formula  space group  system  functional  remark  E$_f$ [eV]
Ba$_3$C  P-31m  neutral interstitial H atom (H$_{i}$), supercell size: 24 atoms, chemical potential limit: Ba-rich  PBE  -  -0.83
Ga2AlSb3  Pm  neutral Al vacancy (site 2 of 2), 24-atom cell, from the pure elements  PBEsol  doubtful  1.98
dhcp Al  -  neutral interstitial Al (Al$_{i}$), 36-atom supercell, elemental reference states  MEAM (force field)  -  2.77
Cr$_2$MnS$_4$  Fd-3m  neutral interstitial S (S$_{i}$), 28-atom supercell, elemental reference states  PBE  doubtful: it includes the strain energy of another functional's geometry  2.18
ordered Mg$_{0.5}$Cd$_{0.5}$Se$_{0.75}$Te$_{0.25}$  Pmm2  neutral interstitial O atom (O$_{i}$), 32-atom supercell, elemental reference states  r2SCAN  -  -1.20
K4NaCl5  C2/m  neutral Li interstitial, 30-atom cell, from the pure elements  PBEsol  -  1.50
ordered In$_{0.75}$Ga$_{0.25}$Se$_{0.75}$S$_{0.25}$  P3m1  neutral In on the Se site (InSe) (site 1 of 3), 32-atom supercell, elemental reference states  PBE+D3(BJ)  doubtful  2.49
ordered Zr$_{0.8}$Ti$_{0.2}$C  C2/m  neutral Zr monovacancy (VZr) (site 1 of 2), 30-atom supercell, elemental reference states  PET-OMAD-S (machine-learned potential)  -  9.37
AlB2-type MnB$_2$  -  neutral B monovacancy (VB), supercell size: 24 atoms, chemical potential limit: Mn-rich  PBEsol  -  0.12
Zr$_3$N$_4$  I4$_1$/amd  neutral interstitial Cu atom (Cu$_{i}$), supercell size: 28 atoms, chemical potential limit: N-rich  PBE  -  2.43
Al$_5$TaTi$_2$  P4/mmm  neutral Al monovacancy (VAl) (next to 8 Al and 4 Ti), 32-atom supercell, elemental reference states  PBE  doubtful: it includes the strain energy of another functional's geometry  1.93
ordered InSe$_{0.5}$S$_{0.5}$  -  neutral In on the Se site (InSe) in a sheet, 36-atom supercell, elemental reference states  PBE+D3  doubtful: it includes the strain energy of another functional's geometry  2.49
ferroelectric LiTaO3  R3c  neutral O vacancy, 40-atom cell, from the pure elements  AM05  doubtful: it includes the strain energy of another functional's geometry  6.43
MoSeTe  -  neutral Te monovacancy (VTe) (site 2 of 2) in a sheet, 36-atom supercell, elemental reference states  LDA  doubtful: it includes the strain energy of another functional's geometry  1.98
ordered Zr$_{0.25}$Ti$_{0.75}$Si$_2$  Amm2  neutral Si monovacancy (VSi) (next to 4 Si, 3 Ti and 1 Zr), 36-atom supercell, elemental reference states  PBEsol  -  1.54
AlB2-type YB$_2$  P6/mmm  neutral Y monovacancy (VY), supercell size: 24 atoms, chemical potential limit: Y-rich  TPSS  doubtful: it includes the strain energy of another functional's geometry  4.85
GaIn$_2$PAs$_2$  P3m1  neutral As on the P site (AsP), 24-atom supercell, elemental reference states  PBEsol  -  -0.08
TaAlBa$_2$O$_6$  P4/mmm  neutral Ta monovacancy (VTa), 40-atom supercell, elemental reference states  LDA  doubtful: it includes the strain energy of another functional's geometry  15.92
V$_3$MnLi$_2$O$_8$  R3  neutral Li monovacancy (v$_{Li}$) (6-fold site), 28-atom supercell, elemental reference states  r2SCAN  doubtful: it includes the strain energy of another functional's geometry  3.71
D022 Al$_3$V  -  neutral interstitial N atom (N$_{i}$), supercell size: 36 atoms, chemical potential limit: V-rich  PBE  -  0.41
Au$_2$AgLiI$_8$  P-1  neutral Au monovacancy (VAu) (site 2 of 2), 24-atom supercell, elemental reference states  PET-OMat-S+D3(BJ) (machine-learned potential)  -  0.98
In2Ga2N3As  Pm  neutral N vacancy (site 3 of 3), 32-atom cell, from the pure elements  SevenNet-0 (machine-learned potential)  -  0.78
Al$_{10}$AgCuNb$_2$Ta$_2$  I4/mmm  neutral Al on the Nb site (AlNb), 32-atom supercell, elemental reference states  WC  doubtful: it includes the strain energy of another functional's geometry  1.02
half-Heusler YPdSb  F-43m  neutral Y vacancy, 24-atom cell, from the pure elements  MACE-MPA-0 (machine-learned potential)  -  3.96